Q: What does r²SCAN give for BaPb2WO6 (space group P21/m)?
A: The G is 14.5 GPa and the Young modulus is 36 GPa.

Task: estimate the GGA-PBE result for ErRuSn (space group P-62m).
Answer: G 21.1 GPa and Young modulus 59 GPa

Task: estimate the GGA-PBE result for Li2BeS2 (space group P-4m2).
Answer: G 45 GPa and Young modulus 108 GPa

Q: What does r²SCAN+rVV10 give for GdCr2 (space group C2)?
A: The G is 21 GPa and the Young modulus is 56 GPa.

Task: estimate the r²SCAN result for Sr2PtCu3 (space group P6/mmm).
Answer: G 27 GPa and Young modulus 70 GPa

Task: estimate the GGA-PBE result for Li2CaGe (space group Fm-3m).
Answer: G 27 GPa and Young modulus 65 GPa

Task: estimate the GGA-PBE result for PrCrGe3 (space group P6_3/mmc).
Answer: G 60 GPa and Young modulus 148 GPa

Q: What does r²SCAN give for C14 Laves phase TiFe2 (space group P63/mmc)?
A: The G is 87 GPa and the Young modulus is 218 GPa.

Q: What does GGA-PBE give for InNbO4 (space group P2/c)?
A: The G is 59 GPa and the Young modulus is 158 GPa.

Q: What does r²SCAN give for Mg3NiCuSb3 (space group P3m1)?
A: The G is 33.1 GPa and the Young modulus is 85.4 GPa.

Q: What does r²SCAN give for CeCoGa5 (space group P4/mmm)?
A: The G is 64.4 GPa and the Young modulus is 157 GPa.

Task: estimate the r²SCAN+rVV10 result for CdP4 (space group P2_1/c).
Answer: G 33 GPa and Young modulus 86 GPa

Q: What does r²SCAN give for RhSe (space group P63/mmc)?
A: The G is 29 GPa and the Young modulus is 83 GPa.

Q: What does r²SCAN give for HfTaV3W (space group P6_3mc)?
A: The G is 56 GPa and the Young modulus is 154 GPa.

Q: What does r²SCAN give for Ni2In-type MnPtGa?
A: The G is 48 GPa and the Young modulus is 129 GPa.

Q: What does r²SCAN give for Lu4Ta3Os9 (space group Pm-3m)?
A: The G is 111 GPa and the Young modulus is 286 GPa.

Task: estimate the r²SCAN result for GdTl (space group P4/mmm).
Answer: G 23 GPa and Young modulus 61 GPa

Task: estimate the r²SCAN result for GdRe4GeSi (space group P2/m).
Answer: G 104 GPa and Young modulus 274 GPa

Q: What does r²SCAN give for FeGe2 (space group I4/mcm)?
A: The G is 88 GPa and the Young modulus is 212 GPa.

Q: What does r²SCAN+rVV10 give for BaAu2Se2 (space group Fmmm)?
A: The G is 19 GPa and the Young modulus is 51 GPa.

Q: What does r²SCAN give for CaRh3Si2 (space group Imma) (no spin)?
A: The G is 89 GPa and the Young modulus is 227 GPa.

Task: estimate the r²SCAN+rVV10 result for LiBeAs (space group P63/mmc).
Answer: G 39.4 GPa and Young modulus 94.6 GPa

Q: What does r²SCAN give for Mo2Ir3B4 (space group Cmmm) (treated as non-magnetic)?
A: The G is 121 GPa and the Young modulus is 322 GPa.

Q: What does r²SCAN give for VMnBe4 (space group P-3m1)?
A: The G is 156 GPa and the Young modulus is 330 GPa.

Task: estimate the r²SCAN result for Ni2As (space group Cmc2_1).
Answer: G 57 GPa and Young modulus 154 GPa

Q: What does r²SCAN give for Ti3SnC (space group Pm-3m)?
A: The G is 33 GPa and the Young modulus is 93 GPa.

Q: What does r²SCAN give for NaGaMo2O8 (space group P-3m1)?
A: The G is 26 GPa and the Young modulus is 67 GPa.

Q: What does r²SCAN give for MgFeGe (space group P4/nmm)?
A: The G is 46 GPa and the Young modulus is 117 GPa.

Q: What does GGA-PBE give for Gd2Mg3Au5 (space group R-3m)?
A: The G is 23 GPa and the Young modulus is 63 GPa.

Q: What does GGA-PBE give for SrMgAg (space group Pnma)?
A: The G is 14 GPa and the Young modulus is 38 GPa.

Task: estimate the r²SCAN result for V4Mo2Ge3C3 (space group P-6m2).
Answer: G 121 GPa and Young modulus 306 GPa

Q: What does r²SCAN+rVV10 give for Rb4PdC16Cl6 (space group Cm)?
A: The G is 37 GPa and the Young modulus is 91 GPa.